{"compound": "P21/c Hf0.5Zr0.5O2 with 6.25% of the cations replaced by Al, charge-balanced by O vacancies at 1.56% site concentration", "system": "in-plane lattice fixed to the polar phase's (111) plane at +2% biaxial strain, most stable orientation of this phase, one Hf15Zr15Al2O63 special quasirandom structure", "method": "r2SCAN+rVV10", "volume per cation [Å^3]": 33.23, "σin-plane, mean (+ tensile, − compressive) [GPa]": -2.5}
{"compound": "isolated system of one neutral chlorine atom and one neutral germanium atom", "system": "zero of energy at infinitely separated atoms, lowest electronic state obtained", "method": "scalar-relativistic PBE0", "remark": "not checked against measurements", "pair interaction energy at an interatomic distance of 1.1 Å [eV]": 57.03, "pair interaction energy at an interatomic distance of 1.2 Å [eV]": 36.20, "pair interaction energy at an interatomic distance of 1.3 Å [eV]": 21.96, "pair interaction energy at an interatomic distance of 1.4 Å [eV]": 12.39, "pair interaction energy at an interatomic distance of 1.5 Å [eV]": 6.054, "pair interaction energy at an interatomic distance of 1.6 Å [eV]": 1.930}
{"compound": "surface-fluorinated monoclinic HfO2(-111) (F areal density 18.3 nm⁻²)", "system": "one impact of a neutral 5 eV Cl atom, normal impact, in-plane distance from the aim point 1.14 Å for F (height 1.0 Å) and 1.30 Å for Hf (depth 0.5 Å), sample at 0 K, depths referenced to the topmost host atom, negative outward", "method": "r2SCAN molecular dynamics", "remark": "the total energy wasn't well conserved; one trajectory, not a mean", "kinetic energy (KE) of the bombarding particle after 1.3 fs [eV]": 5.05, "kinetic energy (KE) of the bombarding particle after 13.3 fs [eV]": 5.07, "kinetic energy (KE) of the bombarding particle after 25.4 fs [eV]": 4.69, "kinetic energy (KE) of the bombarding particle after 36.8 fs [eV]": 3.05, "kinetic energy (KE) of the bombarding particle after 39 fs [eV]": 2.74, "kinetic energy (KE) of the bombarding particle after 60.8 fs [eV]": 1.20}
{"compound": "Mo (molybdenum)", "space_group": "Im-3m", "system": "isolated 3 nm thick (100) slab, 19 ML thick", "method": "PBEsol + non-self-consistent spin-orbit coupling on rescaled r2SCAN geometries", "electronic density of states at the Fermi energy, N(EF) [states/(eV atom)]": 0.608}
{"compound": "a free-standing (110) film of 8 cation layers cut from monoclinic (P21/c) Hf0.5Zr0.5O2", "system": "Hf and Zr in alternate planes, with 1 H2O taken up on each face per 38 Å² cell", "method": "one-shot HSE06 on r2SCAN+rVV10 orbitals and geometries", "remark": "not checked against measurements", "energy measured from the monoclinic (P21/c) bulk and a reservoir of free H2O at 0 K [meV per cation]": 211.6, "ΔE_bulk of the parent phase relative to the m-phase (P21/c) [meV per cation]": 0.1}
{"compound": "an isolated pair of neutral N and Mg atoms", "system": "lowest electronic state found", "method": "scalar-relativistic r2SCAN", "HOMO eigenvalue at an interatomic distance of 1.3 Å [eV]": -4.97, "HOMO eigenvalue at an interatomic distance of 1.4 Å [eV]": -4.98, "HOMO eigenvalue at an interatomic distance of 1.5 Å [eV]": -5.13, "HOMO eigenvalue at an interatomic distance of 1.6 Å [eV]": -4.89, "HOMO eigenvalue at an interatomic distance of 1.8 Å [eV]": -4.48, "HOMO eigenvalue at an interatomic distance of 2 Å [eV]": -4.68}
{"compound": "cubic zinc(II) sulfide", "system": "interstitial O diffusion, path: the lowest for long-range travel, charge 0", "method": "r²SCAN", "remark": "not checked against measurements", "migration energy barrier [eV]": 1.44, "ΔVm (> 0 if the migration barrier rises under compression) [Å^3]": 0.2, "minimum ∂Em/∂ε_biax over orientations, (001) plane, tensile strain positive [meV/%]": -22, "rate of change of the diffusion barrier with equibiaxial tensile strain in the (001) plane, highest value over orientations [meV/%]": 42, "minimum strain derivative of the migration barrier over orientations, uniaxial stress along [110] (tensile strain positive) [meV/%]": -11, "largest (most positive) strain coefficient of the migration energy among orientations, under uniaxial tension along [110] [meV/%]": 27}
{"compound": "B2 RuZr", "space_group": "Pm-3m", "system": "crystal structure from r2SCAN", "method": "GGA-PBEsol", "areal ballistic conductance for transport normal to the (001) plane [×10¹⁵ S/m²]": 0.449, "areal ballistic conductance for transport normal to the (110) plane [×10¹⁵ S/m²]": 0.444, "areal ballistic conductance for transport normal to the (111) plane [×10¹⁵ S/m²]": 0.442}
{"compound": "the reaction WBr5* + Si(CH3)3* → WBr4* + SiBr(CH3)3* on W(110)", "method": "RPBE//rev-vdW-DF2", "remark": "this method puts whole depositions too far uphill", "reaction energy E_rxn, non-interacting separate adsorbates [eV]": 0.06}
{"compound": "bare anatase-phase TiO2 (101) substrate", "system": "surface Ti atom (bonded to 6 O; 1.4 Å below the surface's top heavy atom; one of 6 alike)", "method": "PBEsol ΔSCF on r2SCAN+rVV10 geometries", "remark": "less sure for a transition metal in a compound", "EB(Ti 2p3/2) − EB(substrate Ti 2p3/2) [eV]": 0.08}
{"compound": "polar orthorhombic (Pca2_1) ZrO2, La on 6.25% of cation sites, Si on 3.12% of cation sites, compensating O vacancies on 1.56% of O sites", "system": "zero stress, single Zr29La2SiO63 SQS, homogeneous polarization switching via Pbcm, O ions crossing the cation planes", "method": "r²SCAN", "remark": "the same calculation in r2SCAN+rVV10 missed its lab check; real films switch at far lower fields", "intrinsic coercive field for forward switching, from the steepest slope of the energy path [MV/cm]": 18.5, "theoretical intrinsic coercivity from the steepest slope of the polarization-reversal path, backward [MV/cm]": 21.4}
{"compound": "the first intermediate in the aqueous cleavage of the Si-O bond of Si(OSiH3)2(OH)-OSiH3 (a cluster model of SiO2) by H2F3⁻", "system": "3 further explicit waters, etchant at 1 mol/L, associative path; at this point: adduct", "method": "ωB97M-V/SMD//B3LYP-D4", "Wiberg bond index of the Si–O bond to the leaving group": 0.50, "IAO-derived charge of the silicon center [e]": 1.89, "IAO atomic charge on the departing O atom [e]": -0.99, "bond order (Wiberg) of the new Si–F linkage": 0.47}
{"compound": "isolated system of one neutral oxygen atom and one neutral sulfur atom", "system": "zero of energy at infinitely separated atoms, lowest electronic state obtained", "method": "scalar-relativistic LDA", "remark": "not checked against measurements", "pair interaction energy at an interatomic distance of 0.35 Å [eV]": 858.3, "pair interaction energy at an interatomic distance of 0.4 Å [eV]": 609.6, "pair interaction energy at an interatomic distance of 0.45 Å [eV]": 448.0, "pair interaction energy at an interatomic distance of 0.5 Å [eV]": 339.9, "pair interaction energy at an interatomic distance of 0.6 Å [eV]": 209.4, "pair interaction energy at an interatomic distance of 0.7 Å [eV]": 120.8}
{"compound": "isolated system of one neutral germanium atom and one neutral molybdenum atom", "system": "for the lowest state found, signed by the polarity of the molybdenum end", "method": "scalar-relativistic r2SCAN", "dipole moment μ at an interatomic distance of 0.7 Å [D]": 4.09, "dipole moment μ at an interatomic distance of 0.8 Å [D]": 4.27, "dipole moment μ at an interatomic distance of 0.9 Å [D]": 4.07, "dipole moment μ at an interatomic distance of 1 Å [D]": 3.65, "dipole moment μ at an interatomic distance of 1.1 Å [D]": 3.19, "dipole moment μ at an interatomic distance of 1.2 Å [D]": 1.28}
{"compound": "Si(100)-2×1 surface with one OH and one H per dimer and all OH groups aligned on one side of the row", "system": "reaction O-H* + SiH2Cl2 → O-SiH2Cl* + HCl (first ligand exchange), 1.18 nm² surface cell", "method": "transition-state theory on RPBE//r2SCAN+rVV10", "remark": "r2SCAN+rVV10 missed its lab check on barriers", "base-10 logarithm of the forward reaction rate (s⁻¹ per vacant site) for the gaseous reactant at 1 Torr and 100 °C": -13.0, "base-10 logarithm of the forward reaction rate (s⁻¹ per vacant site) for the gaseous reactant at 1 Torr and 200 °C": -10.2, "base-10 logarithm of the forward reaction rate (s⁻¹ per vacant site) for the gaseous reactant at 1 Torr and 300 °C": -8.4, "base-10 logarithm of the forward reaction rate (s⁻¹ per vacant site) for the gaseous reactant at 1 Torr and 400 °C": -7.1}
{"compound": "gaseous CHF2CN", "system": "name: difluoroacetonitrile", "method": "ωB97X-D3(BJ)", "partial charge per F atom (Hirshfeld) [e]": -0.07, "Hirshfeld fragment charge q(CH) [e]": 0.26, "Hirshfeld charge on the C atom not bonded to H [e]": 0.07, "stockholder (Hirshfeld) charge on N [e]": -0.18}
{"compound": "amorphous In-Ga-Zn oxide (In:Ga:Zn = 2:1:1)", "system": "O atom (neighbours Ga at 1.89 Å (which has 3 O), Zn at 1.98 Å (4 O), In at 2.09 Å (5 O); 2.6 Å from the defect) at an O vacancy (charge 0; the missing O was bonded to 2 In and 1 Ga; nearest metals Ga at 1.6 Å, In at 1.7 Å, In at 2.2 Å, Zn at 3.8 Å and In at 3.9 Å)", "method": "r2SCAN ΔSCF", "remark": "not checked against measurements; a learned potential made the glass", "O 1s chemical shift in binding energy, referenced to the average of all O sites in the defect-free film [eV]": 0.05}
{"compound": "dissociation step Ni(PF3)4(ad) → Ni(PF3)3(ad) + PF3(ad) on Ni/Si-terminated NiSi(111) precovered with 13.0 × 10¹⁴ Si atoms/cm²", "system": "1.54 nm² surface supercell", "method": "harmonic transition-state theory on r2SCAN+rVV10//rev-vdW-DF2", "remark": "the same calculation in rev-vdW-DF2 missed its lab check on clean surfaces' barriers; the surface itself rearranges; the search may have missed a lower arrangement of the layer", "log₁₀ of the forward rate constant kf (s⁻¹) at 200 °C": 4.0, "log₁₀ of the forward rate constant kf (s⁻¹) at 300 °C": 5.5, "log₁₀ of the forward rate constant kf (s⁻¹) at 400 °C": 6.6, "log10 of the reverse rate coefficient in s⁻¹ per surface site at 300 °C, for unit coverages of the reacting species": 1.4, "log10 of the reactive sticking coefficient at 300 °C": -7.1}
{"compound": "amorphous InGaZnO4 quenched at 3 K/ps", "system": "O atom (of a hydroxyl; neighbours Zn at 1.97 Å (which has 4 O), In at 2.12 Å (6 O); H at 0.971 Å; 0.97 Å from the defect) at interstitial H (charge +1; as a hydroxyl; nearest metals Zn at 2.4 Å, In at 2.7 Å, Zn at 2.9 Å, Ga at 3.0 Å and Zn at 3.0 Å)", "method": "LAK with a full core hole on r2SCAN geometries", "remark": "such values missed their lab check; a learned potential made the glass; includes a lasting rearrangement of the glass", "O K-edge XAS onset shift vs. the same atom in the defect-free structure [eV]": 1.61, "O K-edge XANES centroid shift (same atom, with defect minus without) [eV]": 0.84}
{"compound": "trifluoroacetylacetone (enol) adsorbed on bare Ru(0001)", "system": "molecularly adsorbed at 0.99 per nm²", "method": "vdW-DF2", "remark": "the same calculation in r2SCAN+rVV10 missed its lab check", "adsorption energy (negative if bound) [eV]": -0.96}
{"compound": "Si dangling bond back-bonded to three C atoms near the SiO2/4H-SiC(1-100) interface", "system": "site 0.4 Å into 4H-SiC from slab interface 2", "method": "r²SCAN", "remark": "one site in one model; a nearby site is lower; a lower state of another sort isn't counted; the same calculation in HSE06 failed its lab check", "thermodynamic charge-state transition energy (+1/0) measured from the valence band top of 4H-SiC [eV]": 1.95, "thermodynamic charge-state transition energy (0/-1) measured from the valence band top of 4H-SiC [eV]": 2.47}
{"compound": "amorphous In-Ga-Zn oxide (In:Ga:Zn = 4:2:3)", "system": "O atom (bonded to 3 In and 1 Ga; 3.26 Å from the defect) at an O vacancy holding one H (charge +1; as H on metal; the missing O was bonded to 2 In and 2 Zn; nearest metals In at 2.0 Å, Zn at 2.2 Å, In at 2.3 Å, Zn at 2.6 Å and In at 3.4 Å)", "method": "r²SCAN", "remark": "such values missed their lab check; a learned potential made the glass", "¹⁷O quadrupole coupling constant (C_Q) [MHz]": 2.89, "quadrupolar asymmetry": 0.88}
{"compound": "H2O adsorbed on the fluorinated wurtzite ZnO(10-10) surface with a surface F density of 11.9 nm⁻²", "system": "molecularly adsorbed at 0.75 per nm²", "method": "r2SCAN+rVV10", "remark": "the surface is metastable, as it has a lower form", "net Bader charge of the adsorbate [e]": 0.05, "E_vac(after adsorption) − E_vac(before adsorption) [eV]": -0.14}
{"compound": "interstitial Cr inside the layer in free-standing monolayer 2H-MoS2", "method": "HSE", "remark": "the same atoms are lower as another defect; may be a broken-symmetry spin state; such sites, shapes and spins missed their lab check", "spin magnetic moment per supercell, charge state +1 [μ_B]": 1, "spin magnetic moment per supercell, charge state 0 [μ_B]": 0.0, "spin magnetic moment per supercell, charge state -1 [μ_B]": 1}
{"compound": "clean TiN(100)", "system": "reaction [CH3O]* + Mo(PhEt)2 → [CH3O]Mo(PhEt)* + PhEt (Mo(PhEt)2 = bis(ethylbenzene)molybdenum) at a full inhibitor layer of trimethoxy(propyl)silane (bound by Si(nPr)(OMe)3 → SiC5H13O2* + CH3O*; 1.7 per nm²), cell footprint 1.78 nm², gas pressure set to 10 Pa", "method": "transition-state theory on optB88-vdW//r2SCAN+rVV10", "remark": "not checked against measurements; no saddle was found; the products lie above the transition state; with estimated vibrations", "log10 of the net rate per site in s⁻¹ at 150 °C, for this reaction in the absence of competing ones": -12.6, "log10 of the net rate per site in s⁻¹ at 250 °C, for this reaction in the absence of competing ones": -10.5, "log10 of the net rate per site in s⁻¹ at 350 °C, for this reaction in the absence of competing ones": -9.0}
{"compound": "β-silicon nitride", "system": "P on the Si site adjacent to O on the N site, charge -1, spin 1/2, on the N site with 3 Si at a mean 1.73 Å, about C1 symmetry, nucleus: N with 2 Si at 1.73 to 1.74 Å and 1 P at 1.76 Å, 1.76 Å from the atom with the most spin", "method": "PBEsol on HSE06 geometries", "remark": "this charge is never the stable one", "isotropic hyperfine parameter A_iso of ¹⁴N [MHz]": -0.49, "b(¹⁴N) in A∥ = a + 2b [MHz]": 2.36, "¹⁴N quadrupole coupling constant e²qQ/h [MHz]": -2.63, "Voronoi spin population of the atom [electrons]": 0.056}
{"compound": "(0001)-oriented α-Al2O3 with a hydroxylated surface, 15.3 bridge-bonded OH per nm²", "system": "reaction O-H* + SiMe3(NC4H8) → O-SiMe3* + pyrrolidine (first ligand exchange), surface cell area 1.37 nm²", "method": "RPBE//r2SCAN+rVV10", "remark": "not checked against measurements", "ΔE_ads before reaction (negative if bound) [eV]": 0.46, "net reaction energy including product desorption, from separated reactants to separated products [eV]": 0.39, "reaction energy ΔE, separated reactants → adsorbed products (before desorption) [eV]": 0.70, "desorption energy of the gaseous product [eV]": -0.32}
{"compound": "aqueous [Ni(CHO2)(H2O)5]⁺", "system": "octahedral, triplet, ligand bound by 1 carboxyl O; ligand, in any protonation state: formate", "method": "ωB97M-V/SMD//B3LYP-D4 with no outer waters", "intrinsic atomic orbital (IAO) charge of the Ni atom [e]": 1.39, "net charge on the CHO2 ligand from IAO population analysis [e]": -0.75, "IAO group charge averaged over the water ligands [e]": 0.07, "partial charge on the most positive H atom from intrinsic atomic orbital analysis [e]": 0.434, "integrated spin density on Ni": 1.78}
{"compound": "non-crystalline In–Ga–Zn oxide with [In]:[Ga]:[Zn] = 3:1:1", "system": "O atom (neighbours Ga at 1.81 Å (which has 4 O), In at 2.07 Å (5 O), In at 2.14 Å (6 O)), quenched, defect-free, sample ID 2", "method": "r²SCAN", "remark": "not checked against measurements; a learned potential made the glass", "initial-state chemical shift of the O 1s binding energy from its mean in the defect-free film [eV]": 0.18}
{"compound": "Ge (Fd-3m) with Sb on 1.56% of the Ge sites (6.8×10²⁰ cm⁻³)", "system": "periodic array of neutral dopants, at the undoped r2SCAN lattice, no spin-orbit coupling, conduction band edge taken at L", "method": "HSE06 on r2SCAN geometries", "remark": "not checked against measurements", "number of conduction electrons per impurity atom": 1}
{"compound": "3C-SiC", "space_group": "F-43m", "system": "vacancy of C, 3C polytype, charge +1, spin 1/2, about Cs symmetry, nucleus: Si with 3 C at 1.86 to 1.90 Å, 3.22 Å from the atom with the most spin, mean of 2 alike", "method": "PBEsol on HSE06 geometries", "remark": "not a gapped ground state in this method", "Voronoi spin population of the atom [electrons]": 0.065}
{"compound": "Rh", "space_group": "Fm-3m", "system": "step along [011] on the (100) surface, unreconstructed, one layer high, from the vicinal (5 -1 1) surface with terraces 6.7 Å wide, for the Rh atom with 8 neighbours within 3.20 Å", "method": "GGA-PBEsol", "outward relaxation perpendicular to the vicinal surface relative to the bulk-terminated position [angstrom]": -0.09, "mean signed deviation of bond lengths from their bulk values [%]": -1.4, "occupied d-band center relative to the Fermi level [eV]": -2.44}